DFT results

[rVV10] C₅FeO₅ in C2/c, monoclinic: electron effective mass m* = 4.64 m_e
[r2SCAN] Pt₂AgCo₃Sb₆ in R3̄, rhombohedral: density = 10.31 g/cm^3, mean nearest-neighbor separation = 2.597 Å, cell parameter a = 6.979 Å, cell parameter along the c axis = 16.10 Å, average Pt-site bond length (8 nearest neighbors) = 2.752 Å
[PET-OMat-S (machine-learned potential)] CuNi₄Nd in Cmmm, orthorhombic, biaxially strained by +1.5% in the (001) plane: mean atomic volume = 14 A^3/atom
[HSE06] Cd₂Mg₂S₃Se in Cmm2, orthorhombic: density = 3.742 g/cm^3, mean nearest-neighbor separation = 2.496 Å
[PBEsol+DMFT] Pb₂FeTaO₆ (lead iron tantalate) in Pmm2, orthorhombic (remark: not the ground state): largest local d moment surviving at long times in the paramagnet = 4.674 Bohr magnetons, largest instantaneous d-electron local moment = 4.704 Bohr magnetons
[r2SCAN+D3(BJ)-ATM] C₁₂H₄F₄Cl₂O₂ in P1̄, triclinic: mean atomic volume = 12 A^3/atom
[rev-vdW-DF2] NbMoSeTe3 in P-6m2, -2.25% uniaxial strain along [1-100]: near-Fermi-level density of states (DOS, window half-width ≈ 0.4 eV) = 0.566 states/eV per atom, energy difference ΔE with respect to the unstrained lattice = 3.752 meV atom⁻¹, uniaxial stress (+ tensile, − compressive) = -2.037 GPa
[PBEsol] Rh₄ZrY₃ in P4/mmm, tetragonal, biaxially strained by +2% in the (001) plane: mean atomic volume = 19 A^3/atom
[PBEsol] Al₆ScMg in P4/mmm, tetragonal, biaxially strained by +1% in the (001) plane, cell otherwise fixed: near-Fermi-level density of states (DOS, window half-width ≈ 0.2 eV) = 0.430 states/eV per atom, energy difference ΔE with respect to the unstrained lattice = 2.120 meV atom⁻¹, direction-averaged in-plane stress σip (positive for tension) = 1.826 GPa
[HLE17] V₂FeSi₂ in P4/mbm, tetragonal: near-Fermi-level density of states (DOS, window half-width ≈ 0.2 eV) = 0.692 states/eV per atom, degree of spin polarisation around EF = 19.58 %, maximum site-projected spin moment = 2.461 Bohr magnetons
[MVS] TaTi2Se6 in C2/m: near-Fermi-level density of states (DOS, window half-width ≈ 0.2 eV) = 0.401 states/eV per atom
[WC] LaSr3Pd in I4mm (remark: without LO-TO splitting): maximum zone-center phonon frequency (no LO-TO splitting) = 157 1/cm